First-principles data

formula  system  theory  remark  result
S in fcc Cu at the Σ = 11 symmetric tilt boundary, GB plane (113), rotation axis [1-10]  areal solute density 1/0.85 nm⁻²  RPBE  only its sign in r2SCAN was checked against measurements  Rice-Wang change in the work of separation per solute atom (negative if embrittling) (solute at its most stable site on either fracture surface) -1.95 eV
Zr at the coincidence interface of Mo(001) with TiN(001)  one solute atom per 0.79 nm², matched at 8:9 surface cells, rotated by 45°, TiN strained by -0.7% and -0.7%  r2SCAN meta-GGA  this method missed its lab check; an idealized interface, with no sites tried inside the TiN  Rice-Wang change in the work of separation per solute atom (negative if embrittling) (solute on the TiN fracture surface) 4.25 eV; change in the work of separation per area (solute on the TiN fracture surface) 0.86 J/m²
Si at the (11-24)[1-100] symmetric tilt grain boundary of hcp Ru  areal solute density 1/0.65 nm⁻²  r2SCAN meta-GGA  only its sign was checked against measurements; the host has moments that may be an artifact  Rice-Wang change in the work of separation per solute atom (negative if embrittling) (solute left where the cleavage finds it) -0.77 eV; change in the work of separation per area (solute left where the cleavage finds it) -0.19 J/m²
Cl substituting for Mo at the coincidence interface of tetragonal MoSi2(110) with β-Si3N4(0001)  one solute atom per 0.53 nm², matched at 3:1 surface cells, rotated by 29.9°, Si3N4 strained by 3.1% and 2.8%  RPBE  the same calculation in r2SCAN missed its lab check; an idealized interface, with no sites tried inside the Si3N4; the fracture surfaces are metastable  Rice-Wang change in the work of separation per solute atom (negative if embrittling) (solute on the MoSi2 fracture surface) -1.17 eV
substitutional Cl on Si sites at the (113) twin boundary of C54-TiSi2  boundary solute density of one atom per 0.72 nm², a, b and c assigned from shortest to longest axis  RPBE  not checked against measurements; the fracture surfaces are metastable  Rice-Wang change in the work of separation per solute atom (negative if embrittling) (solute left where the cleavage finds it) -2.75 eV
Al_Si at the coincidence interface of B20 CoSi(001) with O-terminated α-quartz SiO2(0001)  1 solute per 1.54 nm², 8:7 surface unit cell match, twist angle 0°, SiO2 strain 2.9% and 1.8%  r2SCAN meta-GGA  this method missed its lab check; an idealized interface, with no sites tried inside the SiO2; the partner has distorted; the host has moments that may be an artifact; the interface was relaxed in a higher electronic state; the conductor would break within itself first; the fracture surfaces are metastable; the bare oxygen-rich face may have a lower form  Rice-Wang change in the work of separation per solute atom (negative if embrittling) (solute on the CoSi fracture surface) 0.57 eV; change in the work of separation per area (solute on the CoSi fracture surface) 0.06 J/m²
H at the Ir(111)/α-quartz SiO2(0001) coincidence interface with O-terminated SiO2  1 solute per 0.83 nm², 13:4 surface unit cell match, twist angle 13.9°, SiO2 strain -0.4% and -0.4%  DFT (PBEsol)  the same calculation in r2SCAN missed its lab check; an idealized interface, with no sites tried inside the SiO2; the partner has distorted; the fracture surfaces are metastable; the bare oxygen-rich face may have a lower form  Rice-Wang change in the work of separation per solute atom (negative if embrittling) (solute on the Ir fracture surface) 0.72 eV
Re at the Σ3 (112)[1-10] symmetric tilt grain boundary in bcc W  one solute atom per 0.74 nm²  RPBE  only its sign in r2SCAN was checked against measurements  Rice-Wang change in the work of separation per solute atom (negative if embrittling) (solute at its most stable site on either fracture surface) -0.17 eV
substitutional Ta at the Ru site of the Σ5 (310)[001] symmetric tilt grain boundary in CsCl-type RuAl  areal solute density 1/0.84 nm⁻²  DFT (PBEsol)  not checked against measurements  Rice-Wang change in the work of separation per solute atom (negative if embrittling) (solute at its most stable site on either fracture surface) -0.45 eV
Rh(111)/Si-terminated 3C-SiC(111) coincidence interface containing O  1 solute per 0.75 nm², 4:3 surface unit cell match, twist angle 30°, SiC strain 0.7% and 0.7%  r2SCAN meta-GGA  this method missed its lab check; an idealized interface, with no sites tried inside the SiC; the conductor would break within itself first  Rice-Wang change in the work of separation per solute atom (negative if embrittling) (solute on the Rh fracture surface) -1.30 eV; change in the work of separation per area (solute on the Rh fracture surface) -0.28 J/m²
nitrogen interstitial at the Σ5 (310)[001] symmetric tilt GB in RhAl (CsCl structure type)  areal solute density 1/0.84 nm⁻²  DFT (PBEsol)  not checked against measurements  Rice-Wang change in the work of separation per solute atom (negative if embrittling) (solute at its most stable site on either fracture surface) -0.30 eV
P substituting for Al at the coincidence interface of Al3Sc(111) with O-terminated α-quartz SiO2(0001)  one solute atom per 0.87 nm², matched at 3:4 surface cells, rotated by 30°, SiO2 strained by 1.7% and 1.7%  RPBE  the same calculation in r2SCAN missed its lab check; an idealized interface, with no sites tried inside the SiO2; the partner has distorted; a lower structure may exist; the conductor would break within itself first; the fracture surfaces are metastable; the bare oxygen-rich face may have a lower form  Rice-Wang change in the work of separation per solute atom (negative if embrittling) (solute on the Al3Sc fracture surface) 0.33 eV